| compound | symmetry | theory | volume [Å³/atom] |
|---|---|---|---|
| monoclinic K4Hf3Se14 | C2/c | r2SCAN+rVV10 | 27.9 |
| rhombohedral (H3O)Ge2HBr2 | R3m | r2SCAN+rVV10 | 17.9 |
| Cs2SrCl4 | Pbam | r2SCAN+rVV10 | 36.9 |
| tetragonal NdRu2Ir2B4 | I4_1cd | r2SCAN+rVV10 | 11.9 |
| hexagonal Ra3Pd2Hg4 | P-62m | r²SCAN | 31.0 |
| tetragonal CaNi2As2 | I4/mmm | GGA-PBE | 16.8 |
| rhombohedral Ac2Cu | R-3m | r²SCAN | 35.9 |
| triclinic Rh5CdZnIn37 | P1 | r²SCAN | 23.6 |
| UTc2 | R-3m | r²SCAN | 17.8 |
| tetragonal RbTlS2 | I4/mcm | r2SCAN+rVV10 | 27.5 |
| cubic Sr3PbS4 | Pm-3m | HSE | 27.1 |
| Rb2ThO3 | C2/m | r²SCAN | 20.2 |